At the evGW@r2SCAN level, monoclinic S₂Se₅TeZn₈ [No. 6] shows a median optical transition energy E_med of 7.152 eV.

According to HSE06, tetragonal AgGa₂InS₄ [No. 87] has a median optical transition energy E_med of 5.068 eV.

According to B3LYP, orthorhombic F₇InLu₂ [No. 65] has a median optical transition energy E_med of 11.97 eV.

According to HSE06, orthorhombic Cu₄In₄S₇Se [No. 44] has a median optical transition energy E_med of 5.797 eV.

According to HSE06, trigonal O₂SeYb₂ [No. 164] has a median optical transition energy E_med of 8.416 eV.

According to r²SCAN, cubic AsB has a median optical transition energy E_med of 6.004 eV.

According to PBE0, Rh4Bi3PS4 [R3] has a median optical transition energy E_med of 3.728 eV.

At the r²SCAN level, tetragonal ordered Si₀.₇₅Ge₀.₂₅O₂ [No. 81] shows a median optical transition energy E_med of 13.38 eV and an alloy formation enthalpy from the I4̄2d parent compounds SiO₂ and GeO₂ of 10.92 meV per atom.

According to SG4, tetragonal Cu₂Se₄ZnZr [No. 121] has a median optical transition energy E_med of 3.235 eV.

According to r²SCAN, triclinic AgK₄Li₃S₈Ti₂ [No. 1] has a median optical transition energy E_med of 5.252 eV and an alloy formation enthalpy from the P1 parent compounds K₂Ag₂TiS₄ and K₂Li₂TiS₄ of 2.371 meV per atom.

According to r²SCAN, monoclinic BiO₂S₄Sb₃ [No. 8] has a median optical transition energy E_med of 3.956 eV.

At the PBEsol level, orthorhombic Al₅GaSb₆ [No. 25] shows a median optical transition energy E_med of 3.388 eV.

At the CAM-B3LYP level, orthorhombic HgSTe₄Zn₄ [No. 22] shows a median optical transition energy E_med of 8.300 eV.

At the PBEsol level, triclinic La₃LuO₂₄W₆ [No. 1] shows a median optical transition energy E_med of 7.683 eV and an alloy formation enthalpy from the C2/c parent compounds La₂W₃O₁₂ and Lu₂W₃O₁₂ of 6.518 meV per atom.

According to LDA, monoclinic Ga₂In₂S₃Te₃ [No. 8] has a median optical transition energy E_med of 3.744 eV.

At the PBEsol level, trigonal F₆Na₂Ti [No. 162] shows a median optical transition energy E_med of 8.959 eV.

At the r2SCAN+D3(BJ) level, orthorhombic O₂Se [No. 26] shows a median optical transition energy E_med of 7.240 eV.

At the GW (G0W0 from PBEsol) level, monoclinic Au₂O₃Si [No. 9] shows a median optical transition energy E_med of 7.671 eV.

According to PBEsol, trigonal Ba₂H₆Mg [No. 164] has a median optical transition energy E_med of 5.580 eV.

At the r2SCANh level, Pd2SiGeSe6 [Cm] shows a median optical transition energy E_med of 4.747 eV.

According to HSE06+BSE, cubic PRhS [No. 198] has a median optical transition energy E_med of 4.029 eV.

According to v2-sregTM, Pb2SeTe [I41/amd] has a median optical transition energy E_med of 2.393 eV.

At the HSE06 level, orthorhombic Ca₂Pb₄S₃Se₃ [No. 47] shows a median optical transition energy E_med of 4.380 eV.

According to PBEsol, orthorhombic CdGeLi₂O₄ [No. 31] has a median optical transition energy E_med of 8.802 eV.